Calculated properties

formula; space group; system; method; remark; result
BaSiS₃; C2/c; for T = 600 K; r2SCAN+rVV10; -; "cubic force at classical thermal amplitudes (% of harmonic) 25; 100 × τ_4ph⁻¹/τ_total⁻¹ for heat-carrying modes 15; percentage contribution of tunneling to thermal conductivity 31"
ScAl7N8; Cm; at 300 K; r²SCAN; -; "upper cut-off frequency enclosing 50% of the integrated spectral thermal conductivity κ(ω) 129 1/cm; upper cut-off frequency enclosing 90% of the integrated spectral thermal conductivity κ(ω) 346 1/cm"
orthorhombic perovskite strontium zirconium trioxide; Pnma; for T = 600 K; r²SCAN; -; "cubic force at classical thermal amplitudes (% of harmonic) 20; 100 × τ_4ph⁻¹/τ_total⁻¹ for heat-carrying modes 18; percentage contribution of tunneling to thermal conductivity 34"
TeSe2; P-3m1; -; r2SCAN+SOC; The undoped crystal's own electrons and holes change the coefficient by 10 μV/K or more up to 10¹⁹ per cm³ at 300 K, up to 10²⁰ at 600 K and up to 10²⁰ at 900 K, and the second set's often at heavier doping and lower temperature too. Those values hang on the gap, and on giving electrons and holes the same relaxation time. r2SCAN usually makes a gap too narrow. HSE06 gives these bands a gap of 0.15 eV; "intrinsic electrical conductivity divided by the relaxation time at room temperature 0.40 ×10¹⁸ per Ω m s; intrinsic electrical conductivity divided by the relaxation time at 600 K 1.8 ×10¹⁸ per Ω m s; intrinsic electrical conductivity divided by the relaxation time at 900 K 4.4 ×10¹⁸ per Ω m s"
FeScTeO₆; P4₂nm; for T = 300 K; r2SCAN+U; -; "lattice thermal conductivity 14 W/mK; κ_lat without phonon-isotope scattering 15 W/mK; κ_L at 100 nm grain size 8.4 W/mK; lattice thermal diffusivity 5.4 mm²/s; C_V/V 2.70 MJ/(m³ K); specific-heat-weighted anharmonic phonon linewidth in percent of frequency 1.3"
Cs₂Te₂; Pbam; -; r2SCAN+rVV10; -; "average on-site IFC (Cs) 29 N/m; average on-site IFC (Te) 62 N/m"
NiGa₂GeO₆; C2/c; for T = 600 K; r2SCAN+U; -; "Λ_median of heat-carrying phonons 67 nm; median v_g (heat carriers) 3.8 km s⁻¹; median lifetime of heat-carrying phonons 13 ps"
La6ZnGe2S14; P3; holes; r2SCAN+SOC; -; "Seebeck coefficient α for a doping density of 1e+18/cm³ at 600 K 688 μV K⁻¹; Seebeck coefficient α for a doping density of 1e+19/cm³ at 600 K 490 μV K⁻¹; Seebeck coefficient α for a doping density of 1e+20/cm³ at 600 K 299 μV K⁻¹; Seebeck coefficient α for a doping density of 1e+21/cm³ at 600 K 142 μV K⁻¹"
Ba₃Mg₂Sb₄; C2/m; negative charge carriers (e⁻); r2SCAN+SOC; The undoped crystal's own electrons and holes change the coefficient by 10 μV/K or more up to 10²⁰ per cm³ at 300 K, up to 10²⁰ at 600 K and up to 10²⁰ at 900 K, and the second set's often at heavier doping and lower temperature too. Those values hang on the overlap, and on giving electrons and holes the same relaxation time. r2SCAN can close a real gap. HSE06 gives these bands no gap; "Seebeck coefficient α for a doping density of 1e+18/cm³ at 600 K -22 μV K⁻¹; Seebeck coefficient α for a doping density of 1e+19/cm³ at 600 K -25 μV K⁻¹; Seebeck coefficient α for a doping density of 1e+20/cm³ at 600 K -49 μV K⁻¹; Seebeck coefficient α for a doping density of 1e+21/cm³ at 600 K -22 μV K⁻¹"
BaLaAuSe2S; Cmcm; electrons; r2SCAN+SOC; -; "Seebeck coefficient α for a doping density of 1e+18/cm³ at 600 K -616 μV K⁻¹; Seebeck coefficient α for a doping density of 1e+19/cm³ at 600 K -418 μV K⁻¹; Seebeck coefficient α for a doping density of 1e+20/cm³ at 600 K -228 μV K⁻¹; Seebeck coefficient α for a doping density of 1e+21/cm³ at 600 K -77 μV K⁻¹"
PtSi₃As₂; P1; -; HSE06+SOC; -; "intrinsic electrical conductivity divided by the relaxation time at 600 K 0.0036 ×10¹⁸ per Ω m s; intrinsic electrical conductivity divided by the relaxation time at 900 K 0.094 ×10¹⁸ per Ω m s"
RbHf2Br9; P2/c; -; r2SCAN+rVV10; -; "root mean square displacement (RMSD) of Br along the crystallographic a axis at 298 K 0.165 Å; rms vibrational amplitude of Br in the b direction at 298 K 0.171 Å; u_rms of Br along c at 298 K 0.169 Å"